Computed values

According to DFT-HSE06, Cs2Po5 (C2/m) has a N(E) within ~0.2 eV of EF of 0.035 states/eV per atom.